Calculated properties

When the reaction BuSH → SBu* + H* (by S-H scission, opening one of the surface's Si-Si bonds; BuSH = butanethiol) on Si(110), with one H on each top Si atom (1.25 nm² cell, gas at 10 Pa) is calculated with transition-state theory on rev-vdW-DF2//r2SCAN+rVV10 (remark: this method missed its lab check on sticking probabilities; the product can fall back, so it assumes a further step that takes 1 s), the log10 of the net rate per site in s⁻¹, ignoring competing reactions (150 °C) is -15.7, the log10 of the net rate per site in s⁻¹, ignoring competing reactions (250 °C) is -12.8, the log10 of the net rate per site in s⁻¹, ignoring competing reactions (350 °C) is -11.7 and the log10 of the net rate per site in s⁻¹, ignoring competing reactions (450 °C) is -11.8.
When a Ga atom (bonded to 5 O; 3.40 Å from the defect) at an O vacancy holding one H (charge +1; as H on metal; the missing O was bonded to 2 Ga and 1 Zn; nearest metals Ga at 1.9 Å, Ga at 2.0 Å, Ga at 3.2 Å, Ga at 3.3 Å and Zn at 3.5 Å) in amorphous Ga-Zn oxide (Ga:Zn = 5:1) is calculated with r²SCAN (remark: such values missed their lab check; a learned potential made the glass), the quadrupole coupling C_Q of ⁷¹Ga is 12.5 MHz and the field-gradient asymmetry η is 0.61.
We ran CCSD(T)//ωB97X-D3(BJ) on the gas-phase silylation B(CH3)3 + SiH4 → CH3B(CH3)SiH3 + CH4 (remark: not checked against measurements) and found that its activation enthalpy at 298 K (from separated reactants, singlet path) is 128.5 kJ/mol.
We ran r2SCAN+rVV10 on Cd-substituted perovskite SrTiO3 (1 Cd on Sr sites per 4 formula units) (stress-free, space group Cm, pseudocubic axes a ≤ b ≤ c) (remark: not checked against measurements; functionals disagree on how polar it is; the cell is polar, so this may be a frozen ferroelectric's response; omits the quantum motion that keeps real SrTiO3 non-polar; includes local shifts around the defects) and found that its ionic polarization from formal charges is 9.5 μC/cm².